DFT results

At the r²SCAN level, a neutral H-site vacancy (V_H) (site 3 of 3) in Mg₂SrH₆ (No. 123) (72-atom supercell) shows an average outward breathing displacement of the defect's nearest neighbours of -0.005 angstrom and a maximum host-atom displacement of 0.085 angstrom.
At the r²SCAN level, a neutral Ta-on-Nb antisite defect (Ta_Nb) in NbTaSi₃C₅ (No. 156) (40-atom supercell) shows an average outward breathing displacement of the defect's nearest neighbours of -0.009 angstrom and a maximum host-atom displacement of 0.019 angstrom.
At the r²SCAN level, a neutral Ti vacancy in Ba3Ti2S7 (I4/mmm) (24-atom cell) shows an average outward breathing displacement of the defect's nearest neighbours of 0.045 angstrom and a maximum host-atom displacement of 0.140 angstrom.
At the GGA-PBEsol level, a neutral In-site vacancy (V_In) (site 5 of 5) in AlIn₅As₂Sb₄ (No. 25) (24-atom supercell) shows an average outward breathing displacement of the defect's nearest neighbours of -0.324 angstrom and a maximum host-atom displacement of 2.206 angstrom.